Within HSE06, HfFe4Pd [F-43m] is found to have a density of states within about 0.2 eV of the Fermi level of 0.458 states/eV per atom, a spin polarisation near the Fermi level of -26.81 % and a largest spin moment on one atom of 2.998 μB.